| compound | space group | case | method | remark | net magnetic moment μ [μB per atom] | lab value |
|---|---|---|---|---|---|---|
| V2S3Se | Pm | - | HSE06 | - | 0.34 | - |
| CrPt5 | P4/mmm | - | PBEsol | - | 0.07 | - |
| GeCu2O4 | C2/c | +2.4% uniaxial strain along [100] | B1WC | - | 0.00 | - |
| V₃S₂Se₃Te | Cm | - | LDA | - | 0.24 | - |
| CuB2O4 | C2/c | - | LDA | not the ground state | 0.00 | - |
| Cd3HgMn2Te6 | P3m1 | on the lattice of Cd3HgZn2Te6 | r²SCAN | - | 0.83 | - |
| NiAlF₆ | C2/m | - | r²SCAN+rVV10 | - | 0.12 | - |
| Co₂Ni | P3̄m1 | - | r²SCAN | - | 1.44 | - |
| Zr₂FeIn | P4/mmm | - | optB86b-vdW | - | 0.16 | - |
| ZrVRu₂ | P4/mmm | - | LDA | - | 0.00 | - |
| Al₂Co₃RhNi₂ | Fmmm | - | AM05+SOC | - | 0.62 | - |
| IrRu | Pm-3m | - | PBEsol | - | 0.37 | - |
| hexagonal Mn₃Ge | - | +0.8% biaxial strain in the (0001) plane | LDA (VWN) | - | 2.10 | unstrained Mn3Ge (D0_22, I4/mmm): saturation moment per atom = 0.23 μB (298 K, composition Mn3.4Ge) |
| Co₂GaGe | Fm3̄m | +4.5% biaxial strain in the (001) plane, other dimensions held | WC | - | 0.31 | - |
| MgScCo₃Ni | R3m | - | r²SCAN | - | 0.67 | - |
| Sc3Co2Ga | P4/mmm | - | optB86b-vdW | - | 0.12 | - |
| Fe2PtPd | P4/mmm | +2.4% biaxial strain in the (001) plane, other dimensions held | HISS | doubtful: it relaxed to a cell whose proportions differ from the given one's by over 8% | 1.89 | - |
| Nb₂MnVPt₄ | Cmmm | - | r²SCAN | - | 0.47 | - |
| AgFeSb | P4/nmm | - | optB86b-vdW | - | 0.79 | - |
| Sr₂ScRuO₆ | Fm3̄m | on the lattice of Ba2ScRuO6 | HSEsol | - | 0.30 | - |
| SrCaFe₄Ge₄ | Cmmm | - | HSE06 | - | 1.20 | - |
| Cu2TiSnO6 | Pmm2 | - | PBEsol | not the ground state | 0.20 | - |
| Nb2CoNi3Si4 | C222 | - | PBEsol+SOC | - | 0.08 | - |
| Ba₂OsBiO₆ | R3̄ | at 1.5 GPa | HISS | not the ground state | 0.30 | - |